Relaxed structures from a DFT study of interstitial O near the interface of monoclinic ZrO2(001) on amorphous SiO2

They can include metastable forms and reference structures, such as a clean host or a free molecule. Learned potentials proposed many of the starting structures, and made any amorphous part.

A periodic cell (O357Si78Zr100), relaxed in HSE06:
535
Lattice="11.6852 11.6515 0 -11.4247 11.6515 0 0 0 26.6745" pbc="T T T"
O -0.943 1.849 0.146
O 0.55 4.129 0.09
O 2.898 8.721 0.118
O -3.531 8.909 0.124
O 8.028 8.917 0.107
O -8.059 11.431 0.107
O 3.498 11.431 0.11
O -0.812 13.502 0.147
O 0.683 15.778 0.088
O 3.03 20.368 0.127
O 1.19 6.819 0.239
O 1.322 18.467 0.234
O -5.184 15.844 0.352
O 6.37 15.844 0.358
O 0.602 9.393 0.53
O -8.615 13.962 0.539
O 2.94 13.96 0.544
O 0.733 21.044 0.527
O -1.82 5.359 0.559
O 7.654 11.94 0.648
O -1.687 17.006 0.55
Zr -5.79 11.497 0.679
Zr 5.769 11.501 0.673
O -3.904 11.935 0.651
O -6.085 7.095 0.822
O 5.472 7.114 0.773
Zr 3.559 6.839 1.003
Zr -1.463 9.086 1.005
Zr 3.681 18.484 1.018
Zr -1.334 20.741 0.992
Zr 0.812 2.26 1.272
Zr -3.715 4.523 1.287
Zr 0.944 13.908 1.274
Zr -3.58 16.17 1.275
Zr -2.222 12.45 1.437
Zr 9.333 12.455 1.438
Zr -6.637 14.874 1.426
Zr 4.918 14.875 1.431
Zr 0.144 5.646 1.619
Zr -9.113 10.194 1.583
Zr 2.441 10.191 1.581
Zr 0.28 17.292 1.612
Zr -4.682 8.059 1.696
Zr 6.87 8.064 1.671
O 3.691 4.944 1.805
O -10.203 11.983 1.817
O 1.352 11.982 1.821
O 3.809 16.584 1.806
O -5.633 9.823 1.912
O 5.927 9.832 1.909
O -3.027 14.364 1.854
O 8.523 14.366 1.856
O -0.679 19.076 2.037
O -0.814 7.427 2.051
O -1.352 10.795 2.434
O 10.202 10.797 2.428
O -5.916 13.127 2.392
O 5.64 13.128 2.396
O -3.755 6.226 2.494
O -3.628 17.878 2.471
O 0.916 3.825 2.581
O -8.24 8.456 2.609
O 3.309 8.455 2.6
O 1.05 15.475 2.582
O -2.852 8.737 2.749
O 8.703 8.739 2.729
O -0.628 1.764 2.783
O 1.736 6.325 2.843
O -7.654 11.056 2.821
O 3.898 11.051 2.83
O -0.496 13.415 2.787
O 1.874 17.979 2.833
O -5.055 15.688 2.868
O 6.498 15.698 2.875
O -1.138 5.174 3.262
O 1.258 9.828 3.296
O -3.225 12.221 3.316
O 8.327 12.221 3.32
O -7.868 14.528 3.254
O 3.694 14.529 3.269
O -1.007 16.821 3.252
O 1.393 21.482 3.296
O 5.914 7.647 3.478
O -5.615 7.658 3.528
Zr 2.657 4.659 3.742
Zr -11.194 11.667 3.698
Zr 0.36 11.665 3.702
Zr -4.208 13.97 3.741
Zr 7.341 13.973 3.743
Zr 2.788 16.311 3.746
Zr -1.831 18.693 3.725
Zr -1.972 7.041 3.753
Zr -6.665 9.441 3.787
Zr 4.888 9.436 3.781
Zr -2.809 10.4 4.125
Zr 8.746 10.399 4.116
Zr -7.415 12.727 4.054
Zr 4.141 12.723 4.061
Zr -0.604 3.399 4.194
Zr -5.181 5.752 4.205
Zr 1.792 8.017 4.159
Zr -0.474 15.048 4.195
Zr -5.059 17.403 4.173
Zr 1.928 19.666 4.16
O 4.371 5.408 4.523
O -4.828 10.115 4.5
O 6.73 10.088 4.513
O -9.461 12.448 4.454
O 2.092 12.443 4.458
O 4.502 17.084 4.521
O -2.615 3.066 4.551
O -0.223 7.612 4.612
O -2.484 14.713 4.559
O -0.09 19.268 4.6
O 1.31 3.682 5.143
O -0.93 10.66 5.076
O 10.622 10.662 5.067
O -5.525 12.998 5.067
O 6.032 12.988 5.071
O 1.434 15.332 5.144
O -3.147 17.644 5.127
O -3.28 5.994 5.153
O -7.886 8.335 5.195
O 3.662 8.335 5.184
O -0.291 1.487 5.382
O -2.503 8.453 5.417
O -7.113 10.813 5.39
O 4.449 10.805 5.398
O -0.163 13.135 5.386
O -4.741 15.465 5.445
O 6.808 15.459 5.435
O -2.368 20.103 5.38
O 2.114 6.128 5.459
O 2.232 17.778 5.451
O 1.374 9.064 5.946
O -7.799 13.743 5.936
O 3.752 13.731 5.94
O 1.509 20.712 5.947
O -0.972 4.438 5.996
O 5.999 6.707 5.994
O -3.203 11.415 5.955
O 8.354 11.393 5.967
O -0.851 16.092 5.995
O -5.549 6.66 6.089
Zr 1.616 1.755 6.335
Zr -5.208 11.051 6.341
Zr 1.742 13.405 6.339
Zr -3.002 4.095 6.396
Zr 3.973 6.415 6.419
Zr -0.604 8.684 6.395
Zr 6.352 11.027 6.355
Zr -2.87 15.735 6.407
Zr 4.095 18.059 6.426
Zr -0.468 20.344 6.386
Zr -1.438 12.072 6.742
Zr 10.115 12.086 6.738
Zr -3.635 19.05 6.739
Zr 0.785 5.11 6.828
Zr -3.792 7.41 6.829
Zr -8.416 9.74 6.782
Zr 3.129 9.74 6.781
Zr -6.067 14.433 6.755
Zr 5.49 14.424 6.751
Zr 0.903 16.766 6.832
O -4.764 9.203 7.149
O -9.379 11.547 7.082
O 2.173 11.549 7.09
O 4.441 4.596 7.21
O 6.796 9.159 7.166
O -2.36 13.91 7.189
O 9.184 13.921 7.176
O 4.543 16.228 7.189
O -0.128 6.916 7.287
O -0.017 18.567 7.279
O -0.598 10.372 7.677
O -5.183 12.72 7.694
O 6.378 12.716 7.693
O -0.46 22.036 7.665
O 1.664 3.401 7.758
O -2.924 5.715 7.813
O -7.532 8.034 7.804
O 4 8.058 7.796
O 1.776 15.051 7.757
O -2.818 17.397 7.81
O 0.125 1.303 7.993
O -6.713 10.6 7.978
O 4.857 10.594 7.986
O 0.245 12.947 8.002
O 7.222 15.306 8.041
O -1.978 19.933 8.045
O 2.492 5.96 8.092
O -2.107 8.252 8.086
O -4.311 15.287 8.057
O 2.607 17.611 8.081
O 6.35 6.841 8.366
O 2.009 9.385 8.548
O 2.144 21.033 8.537
O -2.546 11.726 8.551
O 9.056 11.773 8.562
O -7.116 14.112 8.583
O 4.435 14.107 8.577
O -0.318 4.749 8.664
O -4.846 7.094 8.726
O -0.213 16.4 8.668
Zr -10.456 11.211 8.923
Zr 1.104 11.212 8.933
Zr 3.354 4.253 9.039
Zr -5.838 8.882 8.992
Zr 5.718 8.893 9.01
Zr -3.436 13.524 8.959
Zr 8.113 13.555 8.952
Zr 3.478 15.898 9.023
Zr -1.233 6.571 9.129
Zr -1.152 18.234 9.12
Zr -6.691 12.262 9.323
Zr 4.869 12.265 9.323
Zr 0.161 2.928 9.419
Zr -2.103 9.918 9.395
Zr 9.441 9.939 9.373
Zr 0.279 14.581 9.422
Zr -4.398 5.259 9.479
O 7.159 7.296 9.482
Zr 2.518 7.627 9.492
Zr 2.626 19.276 9.486
Zr -4.273 16.815 9.556
O 7.425 9.816 9.7
O -8.696 11.9 9.708
O 2.861 11.912 9.707
O -4.096 9.597 9.783
O -1.837 2.462 9.929
O -1.711 14.084 9.947
O 5.273 16.583 9.916
O 0.54 7.164 9.969
O -6.272 16.549 9.986
O 0.65 18.815 9.951
O -0.227 10.226 10.238
O -0.101 21.884 10.227
O -4.801 12.507 10.301
O 6.756 12.532 10.297
O 2.149 14.863 10.349
O 2.025 3.204 10.354
O -7.121 7.809 10.428
O 4.452 7.798 10.431
O -2.54 5.429 10.451
O -2.397 17.04 10.487
O 0.473 0.993 10.603
O -6.361 10.302 10.565
O 5.17 10.303 10.564
O 0.607 12.641 10.611
O -4.019 14.951 10.596
O 7.538 14.978 10.582
O 2.863 5.628 10.693
O 2.991 17.288 10.677
O -1.77 7.964 10.794
O -1.659 19.62 10.766
O -7.08 13.277 11.114
O 4.478 13.289 11.11
O 2.241 20.564 11.139
O 2.126 8.911 11.152
O -2.523 11.043 11.184
O 9.04 11.033 11.2
O -0.22 3.913 11.3
O -0.09 15.539 11.318
Zr -2.269 3.659 11.644
O -4.81 6.19 11.584
Zr 7.115 10.562 11.644
Zr -9.095 12.855 11.581
Zr 2.468 12.862 11.582
Zr 4.749 5.943 11.748
Zr -4.435 10.53 11.663
Zr -2.128 15.292 11.677
Zr 4.873 17.624 11.676
Zr 0.227 19.958 11.747
Zr 0.115 8.314 11.765
Zr 6.301 13.886 11.833
O -4.688 17.698 11.786
Zr -7.693 9.536 11.929
Zr 3.872 9.533 11.947
Zr -0.725 11.624 11.889
Zr 10.832 11.62 11.884
Zr -5.266 13.857 11.853
Zr 1.565 4.621 12.08
Zr 1.697 16.278 12.077
O 7.533 8.795 12.325
O -3.952 8.831 12.437
O -8.513 11.222 12.378
O 3.042 11.224 12.372
Zr -3.079 7.093 12.462
O 5.161 15.532 12.549
Zr -2.979 18.725 12.47
O 1.468 6.932 12.62
O -6.414 15.489 12.586
O 1.593 18.584 12.604
O -0.472 9.911 12.739
O -0.341 21.554 12.733
O 2.546 2.893 12.912
O -4.191 12.325 12.941
O 7.37 12.348 12.928
O -1.742 13.281 12.901
O 9.819 13.3 12.878
O 2.697 14.564 12.904
O -7.553 7.782 13.045
O 4.006 7.769 13.059
O -6.063 10.586 13.137
O 5.495 10.613 13.134
O -3.763 14.723 13.102
O 7.802 14.747 13.091
O -2.127 4.977 13.151
O -10.741 12.268 13.214
O 0.812 12.27 13.224
O -1.995 16.595 13.192
O -0.871 18.745 13.219
O 3.293 5.445 13.345
O -0.99 7.114 13.25
O 3.429 17.105 13.314
Si 2.716 6.938 13.64
Si -7.424 14.721 13.615
Si 4.155 14.769 13.594
Si 2.847 18.594 13.621
O 0.469 4.825 13.687
O -6.656 13.216 13.664
O 4.924 13.261 13.651
Si -3.147 13.351 13.715
Si 8.418 13.372 13.698
O 0.611 16.481 13.69
Si -0.885 5.621 13.991
Si -0.748 17.269 13.993
O 1.585 9.878 14.318
Si -6.382 11.673 14.29
Si 5.178 11.714 14.275
O 1.715 21.53 14.314
O -3.397 7.003 14.449
Si -10.73 11.343 14.527
Si 0.815 11.341 14.533
O -3.254 18.701 14.453
O 2.292 7.462 15.115
O -7.62 11.1 15.114
O -0.689 11.068 15.122
O 10.876 11.079 15.12
O 3.922 11.17 15.091
O -7.527 15.166 15.119
O 4.073 15.217 15.098
O 2.418 19.111 15.099
O -3.237 13.33 15.339
O 8.328 13.344 15.323
O 6.267 11.904 15.44
O -5.294 11.887 15.451
O -1.049 5.402 15.591
Si 1.631 8.863 15.595
O -0.897 17.082 15.597
Si 1.745 20.506 15.584
O -2.478 9.149 15.675
O 9.058 9.191 15.7
O -9.908 12.01 15.774
O 1.624 12.003 15.791
Si -3.223 7.707 15.876
Si -3.089 19.388 15.888
O 0.207 20.373 16.043
O 0.101 8.736 16.08
Si -1.098 9.842 16.111
Si -0.964 21.508 16.11
Si -8.638 11.173 16.347
Si 2.922 11.194 16.34
Si -4.545 13.027 16.3
Si 7.024 13.037 16.289
O -4.672 7.909 16.538
O 6.88 7.91 16.543
O -5.446 14.374 16.519
O 6.127 14.385 16.519
Si -6.84 15.222 16.566
Si 4.737 15.24 16.556
O -9.075 9.643 16.716
O 2.522 9.653 16.704
O 4.738 5.144 16.885
O 4.894 16.807 16.899
Si -1.185 5.86 17.132
O -2.411 6.905 17.055
Si -1.043 17.538 17.137
O -2.269 18.584 17.058
O 3.632 14.595 17.532
O 0.189 6.567 17.612
O -1.226 10.428 17.594
O 10.378 10.44 17.597
O -8.005 11.934 17.608
O 3.554 11.948 17.606
O -7.931 14.587 17.563
O 0.326 18.245 17.627
O -6.903 7.731 17.723
O 4.646 7.723 17.715
O 7.352 12.401 17.738
O -4.22 12.405 17.755
Si -5.403 8.358 17.888
Si 6.141 8.359 17.887
Si 4.226 6.181 18.025
O -5.186 9.948 17.994
O 6.354 9.951 17.989
Si 4.364 17.84 18.034
O -1.421 4.696 18.278
O 2.648 6.081 18.271
O -1.285 16.368 18.276
O 2.784 17.732 18.268
Si -8.353 13.297 18.418
Si 3.211 13.317 18.406
O 1.501 1.638 18.758
Si -4.479 11.165 18.794
Si 7.08 11.165 18.778
O 1.641 13.318 18.75
Si 1.195 6.436 18.861
Si 1.338 18.093 18.869
Si -1.42 10.717 19.156
Si 10.143 10.708 19.158
O 5.017 5.702 19.347
O -4.852 7.737 19.294
O 6.691 7.741 19.294
O -3.022 10.811 19.434
O 8.536 10.79 19.41
O 5.143 17.365 19.364
O -0.632 12.075 19.522
O 10.911 12.068 19.557
O 1.261 7.813 19.683
O -7.434 13.349 19.726
O 4.134 13.373 19.712
O 1.418 19.464 19.7
Si -0.747 4.41 19.758
O 0.626 5.27 19.826
Si -0.614 16.07 19.755
O 0.763 16.924 19.827
Si 0.388 1.47 19.927
O 6.019 11.511 19.947
Si 0.522 13.131 19.909
O -0.734 9.531 20.026
O -5.547 11.492 19.96
O -0.249 14.532 20.046
O -0.597 21.168 20.024
O -0.375 2.876 20.055
Si 6.181 6.47 20.149
Si -5.369 6.474 20.157
O -4.134 5.482 20.4
O -4.005 17.135 20.395
O -9.729 10.215 20.525
O 1.826 10.209 20.514
Si 0.71 9.023 20.57
Si 0.848 20.673 20.577
Si -6.586 12.442 20.745
Si 4.972 12.454 20.731
O -1.72 4.84 20.981
O -1.59 16.497 20.977
O -10.234 12.646 21.275
O 1.318 12.643 21.257
Si -3.181 5.017 21.616
O -6.033 6.872 21.589
O 5.51 6.865 21.579
Si 2.219 11.327 21.634
O -7.731 11.641 21.609
O 3.823 11.647 21.582
O -5.607 13.415 21.571
O 5.944 13.419 21.573
Si -3.052 16.67 21.611
Si -9.335 11.328 21.651
O 0.555 8.583 22.126
O -6.156 15.905 22.097
O 5.398 15.909 22.1
O 0.688 20.232 22.132
O -3.648 15.255 22.201
O 7.906 15.254 22.206
Si -5.156 14.681 22.442
Si 6.397 14.683 22.444
Si 5.089 5.756 22.68
Si 5.224 17.412 22.686
O -3.067 17.849 22.748
O -3.194 6.196 22.754
O -9.801 10.694 23.091
O 1.756 10.695 23.077
O 3.598 5.876 23.227
O 3.733 17.537 23.234
Si 0.779 9.431 23.485
Si 0.909 21.079 23.491
O -5.478 5.913 23.96
O -0.644 9.93 24.043
O -5.343 14.145 23.968
O 6.21 14.146 23.969
O -5.352 17.569 23.953
O -0.516 21.575 24.045
Si -4.065 6.657 24.059
Si -3.938 18.311 24.053
O -4.312 8.23 24.314
O 7.242 8.235 24.303
O -1.19 12.365 24.44
O 10.369 12.364 24.433
O -0.21 3.008 24.519
O 1.736 4.697 24.451
O -0.069 14.656 24.517
O 1.87 16.36 24.455
O -3.152 10.484 24.567
O 8.401 10.491 24.555
Si 3.245 5.197 24.662
O 1.36 8.498 24.672
O -7.864 13.111 24.676
O 3.689 13.113 24.68
Si 3.38 16.856 24.669
O 1.494 20.146 24.675
O -0.601 17.183 24.846
O -0.729 5.537 24.852
Si -1.633 10.865 24.89
Si 9.921 10.867 24.883
Si -6.585 14.106 24.98
Si 4.968 14.108 24.983
O -7.24 15.572 25.026
O 4.314 15.574 25.029
Si 0.353 4.388 25.156
Si 0.487 16.039 25.154
Si -0.347 1.628 25.301
Si 7.391 9.487 25.341
Si -0.214 13.278 25.304
O -3.3 6.08 25.368
Si -4.163 9.481 25.355
O -3.171 17.734 25.362
O -10.269 12.736 25.749
O 3.457 6.23 25.83
O -5.494 10.279 25.776
O 6.061 10.285 25.768
O 1.286 12.732 25.754
O 3.599 17.885 25.84
Si -1.765 6.258 25.859
Si -1.635 17.908 25.851
O -1.321 7.77 26.099
Si -8.635 12.761 26.064
Si 2.92 12.76 26.067
O -1.19 19.419 26.092
Si 1.399 8.3 26.273
Si 1.533 19.95 26.275
O -6.156 13.511 26.443
O 5.399 13.513 26.445
O -1.495 10.849 26.509
O 10.059 10.851 26.502
